First-principles data

Formula & Symmetry & Theory & Result \\
\hline
Cr1 Ga1 Pd14 & P4/mmm & PBEsol+DMFT & max. long-lived d moment (PM state) 4.277 Bohr magnetons; maximum instantaneous local moment of a d shell 4.374 Bohr magnetons \\
Mg2Pt6B & Fm-3m & PBEsol & formation energy -0.7 eV per atom \\